Simulation summary

hexagonal Ti2AlN [P63/mmc], vacancy-assisted Os migration, on the Al sublattice, in a pair with one Al vacancy / PBEsol on r²SCAN geometries (remark: not checked against measurements) / impurity–vacancy binding energy (positive if attractive) 0.04 eV
germanium-I, Al(Ge)-P(Ge) associate, at the measured lattice, charge 0, C3v symmetry, local vibrational mode: the 3rd highest of 3, 2-fold degenerate / r2SCAN / harmonic frequency 334 1/cm / harmonic vibrational frequency (64-site supercell, single k-point) 336 1/cm
H/Si(110) at a coverage of one H on every top-layer Si atom, etch step (*Si)(*SiH)2SiH + Cl2(g) → (*Si)(*SiH)SiHCl + *SiHCl (Cl2 breaking the Si-Si chain bond), 1.25 nm² surface cell / HSE06-D3(BJ)//r²SCAN+rVV10 (remark: its k-points omit Γ, so the gap may be too wide) / computed HOMO–LUMO gap of the thin slab before the step, including surface states 2.51 eV / E_HOMO − E_vac of the slab before reaction -5.55 eV / E_LUMO − E_vac of the slab before reaction -3.04 eV / computed electronic gap of the thin product slab (surface states included, no gas-phase products present) 2.47 eV / E_HOMO − E_vac of the slab (after the step, any gaseous product desorbed) -5.79 eV / vacuum-aligned lowest unoccupied level of the product slab, free of gaseous products -3.32 eV
amorphous HfO2 with 6.7 OH per nm², band of the bend of OH bonded to two Hf (the 2nd highest in wavenumber of 5 such; one mode per cell) at the reacting site after the step O-H* + O-HfCl3* → (O)2HfCl2* + HCl (earlier: HfCl4 binds at O-H and loses Cl as HCl), 1.2 nm² cell / r²SCAN+rVV10 (remark: such values missed their lab check in r2SCAN+rVV10; one small patch, and a learned potential made the glass; the product may have lower forms) / harmonic vibrational frequency 878 1/cm / ω_harm (D in place of H) 643 1/cm
silicon oxidation by aqueous H2O2 in the cluster approximation (Si-Si bond of Si(SiH3)F2-SiH3), 2 additional explicit water molecules, 1 M etchant, stepwise oxidation / ωB97M-V/SMD//B3LYP-D4 (remark: this method missed its lab check; in ωB97M-V/SMD it lies below a neighboring minimum, so is no barrier from that side) / activation free energy ΔG‡ from the isolated reactants to TS1 at 25 °C (H transfer with formation of the Si-O bond) 38.6 kJ mol⁻¹
wurtzite GaN [P63mc], Be on Ga's site next to Sc on Ga's site, charge -1, atom: Sc with 4 N at 2.04 to 2.11 Å, part of the defect / HSE06 ΔSCF on r²SCAN geometries (remark: such values missed their lab check, which had only other elements) / Sc 2p XPS chemical shift vs. Sc on the Ga site (q = 0) -0.45 eV
aqueous cleavage of the Si-As bond of SiH2(OH)-AsH2 (a cluster model of arsenic-doped silicon) by acid hydrolysis with H3O⁺, 3 additional explicit water molecules, 1 M etchant, associative mechanism / PBE0-D3(BJ)/SMD//B3LYP-D4 (remark: this method missed its lab check; the change with temperature is unreliable; probably too high, as the hydronium must stay beside the bond) / log10(k_Eyring/s⁻¹) per bond at 80 °C with 1 mol/L etchant 0.3 / log10(k_Eyring/s⁻¹) per bond at 160 °C with 1 mol/L etchant 0.9
In-Zn-O in the amorphous phase (In:Zn at. ratio 2:1), In atom (bonded to 5 O; 3.52 Å from the defect) at an O vacancy (charge +2; the missing O was bonded to 2 In and 2 Zn; nearest metals Zn at 2.1 Å, In at 2.4 Å, Zn at 2.5 Å, In at 2.7 Å and In at 3.2 Å) / r2SCAN (remark: not checked against measurements; a learned potential made the glass; without the cell's charged background, about 0.2 eV higher per unit of positive charge; with the core hole its sign may differ) / initial-state indium 1s core-electron binding energy minus its mean value in the film without defects 0.06 eV / ΔE_B(In 1s, initial state) with respect to the same site in the defect-free cell 0.08 eV
initially unpassivated palladium (111) surface with oxygen adsorbed to an areal density of 22.9 atoms/nm², reaction 1/2 O2(g) → O(surface), 0.79 nm² surface cell / RPBE//r²SCAN+rVV10 (remark: r2SCAN+rVV10 missed its lab check; a rebuilt layer, which a real surface needn't reach; its electronic state is in doubt; r2SCAN+rVV10's magnetism here may be an artefact) / integral reaction energy at this coverage, averaged from zero coverage -0.32 eV / mean differential reaction energy over the coverage step from 15.3 per nm² to this coverage -0.32 eV
HfZrO4 [P-1], Gd on Hf's site, an ordered alloy / DD-RSH-CAM (remark: this method missed its lab check) / highest stable charge state 1 e / lowest stable net charge -1 e
bare a-Al2O3, etch step *OH + *OH → *O + H2O(g) (H2O forming from OH and a neighbouring OH; once the site has reacted with 2 HF), at a site with one O that starts bonded to H at 0.97, Al at 1.86 and Al at 1.87 Å, whose 0.97 Å bond breaks, 1.11 nm² cell / RPBE//r²SCAN+rVV10 (remark: not checked against measurements; includes a rearrangement after desorption; one patch of a glass that a learned potential made) / energy required to desorb the volatile reaction product 0.48 eV
Q³ α-cristobalite SiO2(101) surface (4.9 SiOH nm⁻²), band of the C-O stretch of O bonded to C and Hf (mixed with the rock of CH3 bonded to C; the higher in wavenumber of 2 such; one mode per cell) at the reacting site after the step O-HfCl3* + iPrOH → O-HfCl2(OiPr)* + HCl (earlier: HfCl4 binds at O-H and loses Cl as HCl), cell area 1.6 nm² / rev-vdW-DF2 (remark: not checked against measurements; the product may have lower forms) / I_IR per cell (E ⊥ surface) 9.9 km/mol